[optB88-vdW//rev-vdW-DF2] reaction Ru(cymene)(tmm)* + O* → Ru(cyclo[C(CH(CH3)2)CHCHC(CH2)CHCH])(tmm)* + OH* on Ru(0001) precovered with 5.0 O per nm², 1.59 nm² cell, cymene: p-cymene, tmm: trimethylenemethane (remark: the same calculation in rev-vdW-DF2 missed its lab check on clean surfaces' barriers): activation energy relative to the separately adsorbed reactants = 1.36 eV